First-principles data

| Formula | Case | Theory | Remark | Result |
|---|---|---|---|---|
| unsupported (211) nanosheet comprising 3 cationic layers of antipolar Pbca-Hf0.5Zr0.5O2 | indexing cell: 10.0 × 5.2 × 5.1 Å, cation order: alternating Hf/Zr planes, adsorbates: none | r2SCAN+rVV10 | this method missed its lab check | (d_1,2 − d_bulk)/d_bulk for cation planes numbered from the surface (mean over both sides of the slab) 0.5 % |
| free-standing (-111) slab of monoclinic (P21/c) ZrO2 with 5 cation layers | adsorbate density 1 NH3/44 Å² on each face | r2SCAN+rVV10 | not checked against measurements | (d_1,2 − d_bulk)/d_bulk for cation planes numbered from the surface (mean over both sides of the slab) 0.2 %; (d_2,3 − d_bulk)/d_bulk for cation planes numbered from the surface (mean over both sides of the slab) -0.1 % |
| (111)-cut slab of cubic HfO2 (P-43m) with 5 cationic layers and vacuum on both sides | at +1.5% biaxial strain, bare, held to its symmetry | r2SCAN+rVV10 | this method missed its lab check; keeps its phase only while its symmetry is held | interlayer relaxation between cation layers 1 and 2 relative to the bulk (numbered from the positive polar surface) -1.5 %; interlayer relaxation between cation layers 2 and 3 relative to the bulk (numbered from the positive polar surface) 0.2 %; interlayer relaxation between cation layers 3 and 4 relative to the bulk (numbered from the positive polar surface) 0.1 %; interlayer relaxation between cation layers 4 and 5 relative to the bulk (numbered from the positive polar surface) -1.6 % |